Calculated properties

SiH3 on Si-terminated tetragonal MoSi2(112) in the presence of preadsorbed fluorine (14.5 × 10¹⁴ atoms/cm²), periodic surface cell of 1.24 square nanometres by rev-vdW-DF2 (remark: the surface itself rearranges; the layer rearranges into a higher form than its reference, and a lower one may exist; an adsorbed state may be short-lived; the layer has a lower arrangement that the search missed; may include a further rebuilding of the surface) => shortest adsorbate-surface Si-Si bond length 2.39 Å, Si-H bond length of the adsorbed species 1.49 Å
SiH3 adsorbed on the Si-terminated C54-TiSi2(111) surface precovered with 8.8 Si atoms/nm², periodic surface cell of 1.36 square nanometres by rev-vdW-DF2 => shortest adsorbate-surface Si-Si bond length 2.34 Å, Si-H bond length of the adsorbed species 1.49 Å